First-principles data

a 4-layer stack of InSe in AbbA CaaC AccA CaaC stacking (sites lettered from the bottom, anions in capitals) was studied in HSE06 on r²SCAN+rVV10 geometries (remark: not checked against measurements), where its calculated electronic band gap equals 1.5 eV. Within DFT-PBEsol, polar Pca2₁ HfO2 with cation-site fractions of 6.25% Al and 6.25% Ta (fully relaxed (zero stress), one Hf28Al2Ta2O64 SQS realization, single ferroelectric domain, Voigt axes 1 ∥ long lattice vector and 3 ∥ P counted from fluorite) (remark: not checked against measurements) is found to have a C11 of 339 GPa, a C22 of 387 GPa, a C33 of 387 GPa, a C23 of 129 GPa, a C13 of 99 GPa and a C12 of 130 GPa. Within DFT-r2SCAN, an O atom (neighbours Zn at 1.99 Å (which has 4 O), In at 2.07 Å (4 O), In at 2.17 Å (6 O); 2.83 Å from the defect) at an O vacancy (charge +1; the missing O was bonded to 2 In and 1 Ga; nearest metals In at 2.1 Å, Ga at 2.5 Å, In at 2.6 Å, Zn at 3.1 Å and In at 4.0 Å) in amorphous In-Ga-Zn oxide (In:Ga:Zn = 1:1:2) (remark: not checked against measurements; a learned potential made the glass; this form is never the stable one in HSE06) is found to have a one-third of the trace of the ¹⁷O hyperfine tensor of -45.2 MHz, a ¹⁷O hyperfine principal value (smallest in magnitude) of -33.6 MHz, an intermediate-magnitude principal value of the ¹⁷O hyperfine tensor of -34.8 MHz and a largest-magnitude principal value of the ¹⁷O hyperfine tensor of -67.2 MHz. gaseous BH2(CF3) (name: (trifluoromethyl)borane) was studied in B2GP-PLYP-D3(BJ)//ωB97X-D3(BJ) (remark: not checked against measurements), where its vertical electron affinity equals 0.61 eV, its EA_ad equals 0.90 eV and its first VDE of the corresponding monoanion equals 1.16 eV. A C atom (in C4CoO4; bonded to O and Co; C-O 1.14 Å, C-Co 1.79 Å; one of 2 alike) of reacted Co2(CO)8 (split into 2 × C4CoO4 (on Co and Si)) on (111)-oriented CoSi2 with a bare surface ending in the atomic planes Si, Co, Si (at a coverage of 0.91/nm²) was studied in RPBE ΔSCF on r²SCAN+rVV10 geometries (remark: its lab check passed, but had no case like this; other products may be lower), where its BE(C 1s) relative to the Fermi edge with single-line experimental calibration equals 285.97 eV. the gas-phase dissociative electron attachment e⁻ + TiF2(OH)2 → TiF(OH)2 + F⁻ was studied in CCSD(T)//ωB97X-D3(BJ) (remark: not checked against measurements), where its 0 K thermochemical limit for the reaction equals 2.45 eV. Within r²SCAN ΔSCF on r²SCAN+rVV10 geometries, a C atom (bonded to 2 H and C, and to Rh of the surface; one of 2 alike) of intact adsorbed C2H4 on clean (111) surface of rhodium (at a coverage of 1.01/nm²) is found to have a BE(C 1s) relative to the Fermi edge with single-line experimental calibration of 283.79 eV. Within optB88-vdW//rev-vdW-DF2, the reaction RuO(PhEt)* → RuO* + PhEt* on Ru(10-11) (PhEt: ethylbenzene) (remark: this method puts whole depositions too far uphill) is found to have a reaction energy relative to isolated adsorbed species, without coadsorbate interactions of -0.34 eV.